Calculated properties

formula; symmetry; system; theory; result; observed
tetragonal N5 Si1 Th2 Y1; P4/ncc; -; DFT (r2SCAN); theoretical smallest direct gap 2.48 eV; -
hexagonal Gd1 Pd1 Tl1; P-62m; -; DFT (r2SCAN); "shear modulus μ 30.3 GPa; elastic modulus (E) 82 GPa"; -
orthorhombic vanadium(IV) oxide sulfate; -; -; r2SCAN+U; "calculated density 3.29 g/cm³; E_hull (compound itself excluded from the hull) -22 meV atom⁻¹"; VO(SO4) (α, P4/n): density = 3.36 g/cm³ (powder, X-ray density)
rhombohedral In1 Na1 O6 Pt2; R3; -; r2SCAN+rVV10; magnetic moment per atom 0.00 μ_B/atom; -
tetragonal Ba2 Cu5 P7; P-4m2; -; DFT (r2SCAN); E_form -0.51 eV atom⁻¹; -
tetragonal Ca1 Ni6; I4/mmm; -; DFT (r2SCAN); magnetic moment per atom 0.48 μ_B/atom; -
tetragonal Al1 Pr1 Si1; I4_1md; no spin; DFT (PBE); E_form -0.66 eV atom⁻¹; -
orthorhombic Cs1 Sb1 Sn1; Imm2; -; r2SCAN+rVV10; cell volume per atom 40.4 Å^3/atom; -